* LaPd₂Cu [R3̄m]: r2SCAN mean La Bader volume 21.8 Å^3, mean Pd Bader volume 21.2 Å^3, mean Cu Bader volume 15.4 Å^3
* Ti3Nb3Al2 [Pmmm]: r2SCAN mean Ti Bader volume 12.4 Å^3, mean Nb Bader volume 20.3 Å^3, mean Al Bader volume 18.8 Å^3
* MgNiAu₂O₆ [C2/c]: r2SCAN+U mean Mg Bader volume 4.8 Å^3, mean Ni Bader volume 8.7 Å^3, mean Au Bader volume 16.1 Å^3, mean O Bader volume 11.8 Å^3
* LaCuAsP [I4/mmm]: r2SCAN mean La Bader volume 21.0 Å^3, mean Cu Bader volume 12.2 Å^3, mean As Bader volume 24.1 Å^3, mean P Bader volume 22.0 Å^3
* Co₆Ge₂B [Amm2]: r2SCAN mean Co Bader volume 10.5 Å^3, mean Ge Bader volume 12.9 Å^3, mean B Bader volume 7.4 Å^3
* ScHf₅ [P6̄2m]: r2SCAN mean Sc Bader volume 12.8 Å^3, mean Hf Bader volume 24.4 Å^3
* CsAsF₆ [R3̄]: r2SCAN mean Cs Bader volume 35.8 Å^3, mean As Bader volume 5.0 Å^3, mean F Bader volume 15.8 Å^3
* Sc5Mg4Ga [P4/mmm]: r2SCAN mean Sc Bader volume 16.9 Å^3, mean Mg Bader volume 26.4 Å^3, mean Ga Bader volume 32.2 Å^3
* Zr₂ZnSi [Amm2]: r2SCAN mean Zr Bader volume 16.0 Å^3, mean Zn Bader volume 19.2 Å^3, mean Si Bader volume 22.4 Å^3
* TiMnP [P6̄2m]: r2SCAN mean Ti Bader volume 9.6 Å^3, mean Mn Bader volume 11.6 Å^3, mean P Bader volume 17.5 Å^3
* Tb₄Ir₇Ge₆ [Im3̄m]: r2SCAN mean Tb Bader volume 14.7 Å^3, mean Ir Bader volume 20.0 Å^3, mean Ge Bader volume 15.7 Å^3
* Ca₂IrO₄ [Pbca]: r2SCAN mean Ca Bader volume 11.8 Å^3, mean Ir Bader volume 12.1 Å^3, mean O Bader volume 13.1 Å^3